Computed values

crystal; case; functional; remark; result
a-HfO2 carrying 6.7 OH nm⁻², 0.8 nm⁻² of which were then replaced by Br; recoil ejection of HfBr from the surface, 15.79 eV kick of the HfBr group as a whole away from the surface along its normal, attached through 6 Hf-O bonds, Hf 2.37 Å below the topmost atom, 1.19 nm² cell at 0 K, one trajectory, fragment = kicked atoms with any co-departing ligands, minus dropped ones; r²SCAN molecular dynamics; "may be off, as the trajectory didn't conserve energy well; a learned potential made the glass"; "normal kinetic energy of the departing fragment at 150.11 fs 2.92 eV; normal kinetic energy of the departing fragment at 184.43 fs 3.10 eV; normal kinetic energy of the departing fragment at 214.43 fs 3.96 eV; normal kinetic energy of the departing fragment at 243.85 fs 3.79 eV; normal kinetic energy of the departing fragment at 274.93 fs 3.14 eV"
fluorinated (0001) surface of α-Al2O3 with 15.3 bridging F per nm²; recoil ejection of Al from the surface, kick along the outward normal to the Al atom, which has 6 Al-O bonds to the surface and lies 2.89 Å below the highest atom, 1.37 nm² cell at 0 K, one trajectory after a recoil of 16.96 eV, the departing fragment being the kicked atoms with any ligands that hung on them, less any that have broken away; r²SCAN molecular dynamics; -; "normal kinetic energy of the departing fragment at 50.58 fs 1.00 eV; normal kinetic energy of the departing fragment at 80.56 fs 0.28 eV; normal kinetic energy of the departing fragment at 107.56 fs 0.81 eV; normal kinetic energy of the departing fragment at 128.56 fs 1.12 eV; normal kinetic energy of the departing fragment at 143.55 fs 1.05 eV"
surface formed when 3.1 O atoms per nm² are added to clean Ge(100) with p(2×2) dimer buckling; recoil ejection of Ge from the surface, kick along the outward normal to the Ge atom, which has 1 Ge-Ge and 3 Ge-O bonds to the surface and is outermost, 1.28 nm² cell at 0 K, one trajectory after a recoil of 4.322 eV, the departing fragment being the kicked atoms with any ligands that hung on them, less any that have broken away; r²SCAN molecular dynamics; may be off, as the trajectory didn't conserve energy well; normal kinetic energy of the departing fragment at 235.39 fs 0.23 eV